{"formula": "MgCdTeSe", "sg": "I212121", "xc": "r²SCAN+rVV10", "heat of formation [eV per atom]": -0.91}
{"formula": "ScVRh2Sb2", "sg": "Pmn21", "xc": "r²SCAN", "pressure derivative of the band gap [meV/GPa]": -1.8, "calculated hydrostatic deformation potential of the gap (dE_g/dlnV) [eV]": 0.25, "calculated slope of the minimum direct gap vs. ln(V/V0) [eV]": -0.14, "modulus of hydrostatic compression [GPa]": 141}
{"formula": "Na2BaNiH8", "sg": "P-3m1", "xc": "r²SCAN shifted to the HSE06 gap", "refractive index in the long-wavelength limit": 1.86, "high-frequency relative permittivity": 3.46, "index of refraction at 589 nm": 1.94, "birefringence Δn at long wavelengths": 0.010, "birefringence value (Δn) at λ = 589 nm": 0.025, "direct-transition absorption onset at α = 1 × 10⁴ cm⁻¹ [eV]": 2.74}
{"formula": "Ag3TiTe4", "sg": "P-43m", "xc": "r²SCAN+rVV10", "DOS at EF with SOC [per eV per atom]": 0.86}
{"formula": "YSc5Ir6", "sg": "Cmmm", "xc": "r²SCAN", "electric field gradient Vzz at Y [×10²¹ V/m²]": -1.13, "Y quadrupolar asymmetry parameter ηQ": 0.18}
{"formula": "SrIr4Zn8", "sg": "I4/mmm", "xc": "r²SCAN", "maximum ρλ over the transport axes [×10⁻¹⁶ Ω m²]": 17.8}
{"formula": "SrIrGa3", "sg": "Cmcm", "xc": "r²SCAN", "average partial charge on strontium by Bader partitioning [e]": 1.39, "average partial charge on iridium by Bader partitioning [e]": -1.37, "average partial charge on gallium by Bader partitioning [e]": -0.01}
{"formula": "Ca2YAg", "sg": "P4mm", "xc": "r²SCAN", "avg. Bader vol. (Ca) [Å^3]": 25.1, "avg. Bader vol. (Y) [Å^3]": 38.7, "avg. Bader vol. (Ag) [Å^3]": 41.0}